diamond-cubic germanium (Fd-3m), (Al(Ge)–Sb(Ge)) defect complex, lowest-energy configuration for each charge state by hybrid DFT (HSE06) => formation energy relative to the unstrained crystal at -1.5% hydrostatic volume strain, defect charge 0 91 meV, formation energy relative to the unstrained crystal at +1.5% hydrostatic volume strain, defect charge 0 -88 meV, change in defect formation energy at -2% biaxial strain in the (001) plane, most favorable orientation, charge state 0 156 meV, change in defect formation energy at +2% biaxial strain in the (001) plane, most favorable orientation, charge state 0 -155 meV, formation energy at -1% strain under [110] uniaxial stress relative to the unstrained crystal, charge state 0, energetically most favourable orientation 36 meV, formation energy at +1% strain under [110] uniaxial stress relative to the unstrained crystal, charge state 0, energetically most favourable orientation -40 meV
diamond cubic silicon (Fd-3m), (N(Si)–Se(Si)) defect complex, lowest-energy configuration for each charge state by hybrid DFT (HSE06) => formation energy relative to the unstrained crystal at -1.5% hydrostatic volume strain, defect charge 0 -173 meV, formation energy relative to the unstrained crystal at +1.5% hydrostatic volume strain, defect charge 0 162 meV, formation energy at -1% strain under [110] uniaxial stress relative to the unstrained crystal, charge state 0, energetically most favourable orientation -146 meV, formation energy at +1% strain under [110] uniaxial stress relative to the unstrained crystal, charge state 0, energetically most favourable orientation -7 meV
β-gallium oxide, (Be(Ga)–Liᵢ) defect complex, lowest-energy configuration for each charge state by hybrid DFT (HSE06) (remark: the supercell may bias an open shell's anisotropy; not checked against measurements) => formation energy change ΔE_form at the VBM for defect charge +1 and a -1.5% hydrostatic change in cell volume 28 meV, formation energy change ΔE_form at the VBM for defect charge +1 and a +1.5% hydrostatic change in cell volume -30 meV, strain-induced shift in formation energy under -2% in-plane biaxial strain on (001), q = +1, E_F = E_VBM -76 meV, strain-induced shift in formation energy under +2% in-plane biaxial strain on (001), q = +1, E_F = E_VBM 133 meV, formation energy change ΔE_form at the VBM for defect charge +1 (uniaxial stress ∥ [100], -1% strain) 69 meV, formation energy change ΔE_form at the VBM for defect charge +1 (uniaxial stress ∥ [100], +1% strain) -74 meV